Calculated properties

compound, case, theory, ⁷³Ge quadrupolar coupling constant [MHz], Voronoi spin population of the atom [electrons]
rutile GeO2, "vanadium atom occupying a Ge lattice site, charge 0, spin 1/2, about D2h symmetry, nucleus: Ge with 6 O at 1.88 to 1.91 Å, 3.43 Å from the atom with the most spin, mean of 4 alike", DD-PBE0 on HSE06 geometries, 16.3, 0.003